DFT results

formula & space group & system & functional & q_Bader(Ar) [e] & Bader atomic volume of argon [Å3] \\
\hline
rhodium silicide (RhSi) & Pnma, orthorhombic & Arᵢ diffusion, kick-out ground state Ar_Si, highest-energy saddle point along [010], nearest neighbours of Ar: 2 Rh, 3 Si, Si host atoms displaced from lattice positions & r2SCAN meta-GGA & -0.15 & 14.6 \\